With r2SCAN+rVV10, we obtain for the reaction [C2H3O2]* + HfCl4 → Cl* + [C2H3O2]HfCl3* at a full inhibitor layer of acetic acid (bound by AcOH → C2H3O2* + ½ H2; 7.6 per nm²), less one molecule per cell, on bare Ru(0001) surface (1.57 nm² of surface per supercell) a partial charge of the reacting Ru atom at the transition state from Bader analysis of 0.10 e, a partial charge of the reacting O atom at the transition state from Bader analysis of -1.24 e, a partial charge of the reacting Hf atom at the transition state from Bader analysis of 2.51 e and a partial charge of the reacting Cl atom at the transition state from Bader analysis of -0.62 e.